At the rev-vdW-DF2 with HSE06 band edges level, W at an interstitial site in Al$_{7}$BN$_{8}$ (Cm, #8) (an ordered alloy, with the pure elements as reservoirs) (remark: a lower state may be missing; not checked against measurements) shows a formation energy with the Fermi level at midgap of 5.14 eV and a defect charge state q (E$_{F}$ at midgap) of 0.00 e.
According to rev-vdW-DF2 with HSE06 band edges, Pd substituting for Al in ordered Ga$_{0.75}$Al$_{0.25}$P (P$\bar{4}$3m, #215) (an ordered alloy, with the pure elements as reservoirs) (remark: not checked against measurements) has a formation energy with the Fermi level at midgap of 2.36 eV and a defect charge state q (E$_{F}$ at midgap) of -1 e.
According to r²SCAN with HSE06 band edges, Bi on Zr's site in PbZrO3 (Pbam) (with the pure elements as reservoirs) (remark: not checked against measurements) has a formation energy with the Fermi level at midgap of 7.89 eV and a defect charge state q (E$_{F}$ at midgap) of -1 e.
At the rev-vdW-DF2 with HSE06 band edges level, Pd on Al's site in YAG (Y3Al5O12) (Ia-3d) (on the 16a site with 6 O neighbours at a mean 1.92 Å, with the pure elements as reservoirs) (remark: not checked against measurements) shows a formation energy with the Fermi level at midgap of 8.02 eV and a defect charge state q (E$_{F}$ at midgap) of 1 e.